Within r2SCAN+rVV10//rev-vdW-DF2, Mo(cyclo[C(CHCH3)CHCHCHCHCH])(PhEt) adsorbed on Mo(110) precovered with 4.6 CN per nm² (1.75 nm² cell, PhEt: ethylbenzene) (remark: the same calculation in rev-vdW-DF2 missed its lab check on clean surfaces) is found to have a reaction energy of formation from solid molybdenum, gaseous CH₄ and gaseous H₂ of 16.53 eV. Within HSE06 (relaxed in HSE06), interstitial F in a-InGaZnO₄ cooled at a rate of 3 K ps⁻¹ (fluoride bridging three In atoms when the charge is -1, In–F bonds 2.15 Å, 2.24 Å and 2.29 Å long, E_F at the conduction band bottom, F chemical potential taken from ½F₂) (remark: a learned potential made the glass; not checked against measurements; one site in one model) is found to have an energy required to form the defect in charge state -1 of -3.09 eV. NH2 adsorbed on Ru(0001) precovered with 1.9 chd per nm² (1.59 nm² cell, chd: 1,3-cyclohexadiene) was studied in rev-vdW-DF2 (remark: this method missed its lab check on clean surfaces), where its ΔE_f [NH₃(g)/H₂(g) reference] equals -0.64 eV. H* on Rh(111) with 7.9 pre-adsorbed O* per nm² (A = 1.01 nm²) was studied in optB88-vdW//rev-vdW-DF2 (remark: the same calculation in rev-vdW-DF2 missed its lab check on clean surfaces; the search may have missed a lower arrangement of the layer), where its formation energy referenced to gas-phase H₂ equals -0.13 eV and its adsorption energy relative to that on the clean surface (positive = destabilized) equals 0.33 eV. SiHF adsorbed on Ir(111) was studied in rev-vdW-DF2 (remark: this method missed its lab check), where its ΔE_form with HF, SiH₄ and H₂ gases as the energy reference equals -2.96 eV.